Calculated properties

## Be2 Te3 Zn1 in P6_3mc
r2SCAN results
crystal density: 5.25 g cm⁻³
energy above the lowest-energy combination of other phases: 26 meV atom⁻¹
cohesive energy: 3.12 eV/atom

## Mn1 P5 Si4 in P1
r2SCAN results
ion-clamped dielectric constant: 18.52
frequency of the lowest-lying optical mode: 115 cm^-1
highest zone-centre phonon wavenumber with the longitudinal-optical (LO) correction: 531 cm^-1
largest principal refractive index: 4.54
average transverse effective charge of manganese: -7.58 e

## Al1 F2 Na5 O8 P2 in P-3
HSE06 results
calculated smallest direct gap: 6.68 eV

## Ga1 Hg2 I1 Te3 in Cm, temperature: 300
Boltzmann equation in r²SCAN+rVV10 results
isotropically averaged lattice contribution to the thermal conductivity at room temperature (vdW-corrected r2SCAN): 0.63 W m⁻¹ K⁻¹
lowest directional κL at room temperature (r2SCAN, phonon BTE): 0.48 W m⁻¹ K⁻¹
anisotropy factor κ_lat(max)/κ_lat(min) at room temperature from the BTE with the r2SCAN meta-GGA: 1.54
mean relative spectral width of the phonon modes at room temperature from Boltzmann transport theory at the r²SCAN level: 4.32 %
proportion of κL due to wave-like phonon tunnelling at room temperature (Boltzmann equation, r2SCAN): 9.70 %

## Ag1 Cl6 Ge2 Li1 in Pa-3, window: 120 400
r2SCAN results
remark: with a line 67% as strong at 162 cm⁻¹
frequency of the most intense Raman mode in the 120–400 cm⁻¹ range: 358 cm^-1

## Ru1 Ta4 W1 in Cmmm, start: PBEsol
G0W0 from PBEsol results
hot-electron inelastic scattering length at 2 eV by G0W0 starting from PBEsol: 5.0 nm
τh at 2 eV (G₀W₀, PBEsol starting point): 7.3 fs
inelastic mean free path λh for holes at 2 eV from one-shot GW with a PBEsol starting point: 2.1 nm
hot-electron inelastic scattering length at 5 eV by G0W0 starting from PBEsol: 0.9 nm

## B8 Co2 Li1 U1 in Pmc2_1
r2SCAN results
enthalpy of formation: -0.33 eV/atom

## BaGa3AlThN6 in P1
PBEsol results
enthalpy of formation: -0.87 eV/atom

## lithiated spinel LiCoO2
r²SCAN+U results
crystal density: 5.13 g cm⁻³
expt.: LiCoO2 (R-3m): density 5010 kg/m³ (298 K)

## Ge1 Mn1 O4 in Pmn2_1, temperature: 300, grain: 20
r2SCAN results
remark: without scattering by spins
LTC in the direction of easiest heat flow at room temperature from the phonon Boltzmann equation at the r2SCAN level: 57.62 W m⁻¹ K⁻¹
isotope-pure κph at room temperature, averaged over directions (BTE, r2SCAN): 40.72 W m⁻¹ K⁻¹
κph,a (300 K, r2SCAN BTE): 57.62 W m⁻¹ K⁻¹
b-axis κl at room temperature obtained by solving the BTE with the r²SCAN functional: 28.60 W m⁻¹ K⁻¹
lattice contribution to the c-axis thermal conductivity at room temperature from Boltzmann transport theory at the r2SCAN level: 32.24 W m⁻¹ K⁻¹

## Lu1 Mg1 Zn2 in Fm-3m
r2SCAN results
phonon-limited resistivity at room temperature along the most conductive direction (r2SCAN): 8.73 uOhm cm
resistivity anisotropy ρ_max/ρ_min (r2SCAN): 1.00
phonon-limited resistivity at 77 K from the Ziman formula (r2SCAN): 1.60 uOhm cm
phonon-limited temperature coefficient of resistivity α (r2SCAN, 300 K): 0.353 % per K
Drude relaxation time at room temperature: 15.1 fs
ħω_p (r²SCAN): 6.10 eV

## NaInTe2 in I-42d, temperature: 300
Boltzmann equation in PET-MAD, on a structure that the potential relaxed and DFT didn't results
mean lattice thermal conductivity κL at room temperature (BTE, machine learning potential): 0.70 W m⁻¹ K⁻¹
largest eigenvalue of the κl tensor at room temperature (MLIP + BTE): 0.76 W m⁻¹ K⁻¹
MLIP-BTE phonon thermal conductivity at room temperature, minimised over all directions: 0.58 W m⁻¹ K⁻¹
κL,max/κL,min at room temperature (MLIP, BTE): 1.31
isotopically pure mean κL at room temperature (MLIP, BTE): 0.70 W m⁻¹ K⁻¹
average fractional linewidth Γ/ω at room temperature from the phonon BTE with an ML potential: 5.06 %

## Ag2 Cs2 Ga1 Rb1 S4 in P2_1/c
r²SCAN+rVV10 results
volume per atom: 31.7 Å³ per atom

## In4 S1 Se2 in Pnnm
r²SCAN+rVV10 results
volume per atom: 27.0 Å³ per atom

## Be1 Hg1 Te2 in I-42d
Kwant, on bands from HSE06 with spin-orbit coupling results
peak forward tunneling current density: 0.5 log₁₀ of A/cm²
tunnelling resistance at zero bias: -2.2 log₁₀ of Ω cm²
tunneling current density at 0.3 V reverse bias: 2.8 log₁₀ of A/cm²

## Mn1 Ni3 Sb3 Ti2 in Imm2
r2SCAN results
largest site-resolved magnetic moment: 4.08 μ_B
μ_0M_s: 0.37 T
spin polarization ratio at the Fermi energy (absolute value): 13 %
E(lowest non-FM order) − E(FM): 5 meV per magnetic atom

## Fe2 Ge3 in P-4c2
HSE06 results
calculated smallest direct gap: 0.41 eV

## Sc1 Si2 Te6 Tl3 in P-31c
HSE06 results
calculated smallest direct gap: 1.68 eV

## In2 Pd3 S2 in R-3m
r2SCAN results
crystal density: 7.67 g cm⁻³
energy above the lowest-energy combination of other phases: 66 meV atom⁻¹
cohesive energy: 3.83 eV/atom
electronic density of states at the Fermi level N(EF): 0.37 per eV per atom

## Be4 Cu3 Ni1 in Im-3m
r2SCAN results
shear modulus μ: 81 GPa
modulus of elasticity: 209 GPa

## As10 O12 S12 in R-3m
HSE06+D3 results
calculated electronic band gap: 2.93 eV

## SnNb2O5F in Pmm2
r2SCAN results
volume per atom: 14.3 Å³ per atom

## KTiNbO5 in Pnma
HSE06+D3 results
magnetic moment: 0.00 μB/atom

## Mg5 Ni8 O13 in P3
r²SCAN+U results
shear modulus μ: 118 GPa
modulus of elasticity: 295 GPa